Computed values

At the r²SCAN+rVV10 level, the CdI(10-14) surface in P-3m1 (remark: perhaps lowered by a distortion) shows an E_surf of 0.2 J m-2. At the r²SCAN+rVV10 level, the Rb3CuO2F2(1 0 3) surface in Immm shows an E_surf of 0.4 J m-2. At the r2SCAN meta-GGA level, the CaInSi(10-11) surface in P3m1 shows an E_surf of 0.6 J m-2. According to r2SCAN meta-GGA, the (110) surface of BaCu6Au2Te3 in P4mm has an E_surf of 0.5 J m-2. According to r2SCAN meta-GGA, the TlAsO3(1 0 1) surface in P2_1/c has an E_surf of 0.2 J m-2. At the r²SCAN+rVV10 level, the Cs5RbIn2Bi2As2(0 1 0) surface in Cm shows an E_surf of 0.5 J m-2. According to r²SCAN+D4, the germanium difluoride(0 1 2) surface in P2_12_12_1 has an E_surf of 0.2 J m-2. At the r²SCAN+rVV10 level, the PbGe4Te5(11-20) surface in R3m shows an E_surf of 0.5 J m-2.